We ran DFT-r2SCAN on Fe5Ga2Si (C2/m) and found that its elastic shear modulus is 46 GPa and its Young's modulus E is 125 GPa.
When ScPS4 (No. 2) is calculated with r²SCAN+rVV10, the elastic shear modulus is 15 GPa and the Young's modulus E is 37 GPa.
When Mn2FeAl (No. 44) is calculated with DFT-r2SCAN, the elastic shear modulus is 77 GPa and the Young's modulus E is 186 GPa.
We ran r²SCAN+rVV10 on Hg2P2O7·2H2O (No. 2) and found that its elastic shear modulus is 20 GPa and its Young's modulus E is 53 GPa.
When Ti2Si (No. 140) is calculated with DFT-r2SCAN, the elastic shear modulus is 109 GPa and the Young's modulus E is 264 GPa.
We ran DFT-r2SCAN on CsCuO2 (No. 63) and found that its elastic shear modulus is 13 GPa and its Young's modulus E is 35 GPa.
When ScHf4NbSi4 (No. 83) is calculated with DFT-r2SCAN, the elastic shear modulus is 101 GPa and the Young's modulus E is 248 GPa.
When Ba4AsS2 (No. 63) is calculated with DFT-r2SCAN, the elastic shear modulus is 18 GPa and the Young's modulus E is 45 GPa.